Computed values

## 4H-SiC (P63mc) with Al on 6.25% of the Si sites (3.0×10²¹ cm⁻³), periodic array of neutral dopants, site beside 4 C (hexagonal), at the undoped r2SCAN lattice, site symmetry 3m, no spin-orbit coupling
TASK on r²SCAN geometries results
remark: not checked against measurements; another form is close in energy, and other methods may prefer it
number of free holes per dopant: 1

## Mo-site-doped 2H-MoSe$_2$ (P63/mmc) with an atomic ratio Ta/(Mo + Ta) of 4.17% (6.7×10²⁰ cm⁻³), ordered uncharged dopants in a bulk layered crystal, r2SCAN+rVV10-optimized lattice of the undoped material, spin-orbit effects ignored
TASK on r²SCAN+rVV10 geometries results
remark: not checked against measurements
number of free holes per dopant: 1